CsEuHgTe3 (Cmcm); r²SCAN+rVV10; mean atomic volume 37.8 A^3/atom
W2Fe3Co (P6_3/mmc); DFT-r2SCAN; enthalpy of formation 0.11 eV per atom